## cubic rubidium hexabromotellurate
revPBE+D3 results
formation energy: -1.1 eV per atom

## MnNi (space group P4/mmm)
rVV10 results
formation energy: -0.1 eV per atom